Computed values

compound	symmetry	case	method	remark	maximum atom-resolved spin moment [μ_B]
RbCoBiCl$_{6}$	P312, #149	(11-20) facet, thickness t = 13.4 Å	HISS	-	2.755
YIr2O6	P-31m	(11-20) surface, 7.8 Å film	HSE06	not the ground state; doubtful: the cells may differ in a second way, such as a distortion that only some of them made, so their differences needn't come from the stated change	0.371
CuMnBr$_{6}$	C2/m, #12	-	rVV10	-	2.911
KEuPdO3	C2/m	-	r2SCAN	-	5.973